First-principles data

A chlorine-on-carbon substitution complexed with a vanadium-on-silicon substitution in 4H-SiC (4H polytype, charge -1, spin 3/2, on the hexagonal site of C and the hexagonal site of Si, about Cs symmetry, nucleus: V with 3 C at 1.99 to 2.00 Å and 1 Cl at 2.34 Å, part of the defect and with the most spin) was studied in r2SCAN on HSE06 geometries (remark: not checked against measurements), where its C_Q(⁵¹V) equals 0.39 MHz.